DFT results

We ran HSE06 on PbAl2ZrO6 [No. 155] and found that its volumetric mass density is 7.149 g/cm3, its average nearest-neighbor distance ⟨dNN⟩ is 1.969 Å, its lattice parameter along the a axis is 5.286 Å, its unit cell dimension c is 12.91 Å and its mean distance between the lead site and the 12 closest atoms is 2.673 Å.
We ran PBEsol on Co2PdPtFe8 [No. 12] and found that its volumetric mass density is 10.09 g/cm3, its average nearest-neighbor distance ⟨dNN⟩ is 2.436 Å, its lattice parameter along the a axis is 5.791 Å, its unit cell dimension b is 8.167 Å, its unit cell dimension c is 6.198 Å and its interaxial angle β in the conventional cell is 103.5 °.
We ran r²SCAN on MoV2Ge [Ama2] and found that its volumetric mass density is 8.100 g/cm3, its average nearest-neighbor distance ⟨dNN⟩ is 2.460 Å, its lattice parameter along the a axis is 4.781 Å, its unit cell dimension b is 6.802 Å, its unit cell dimension c is 6.821 Å and its mean distance between the vanadium site and the 14 closest atoms is 2.791 Å.
We ran r²SCAN on Hf2TaC2N [No. 44] and found that its volumetric mass density is 13.58 g/cm3, its average nearest-neighbor distance ⟨dNN⟩ is 2.242 Å, its lattice parameter along the a axis is 3.223 Å, its unit cell dimension b is 4.519 Å, its unit cell dimension c is 9.673 Å and its mean distance between the tantalum site and the 6 closest atoms is 2.261 Å.